{"formula": "ordered Sn0.1875Si0.1875Ge0.625", "sg": "#44", "xc": "PBE", "ΔE_mix vs. Amm2 Sn3Ge5 and Amm2 Si3Ge5 [meV per atom]": 16.34}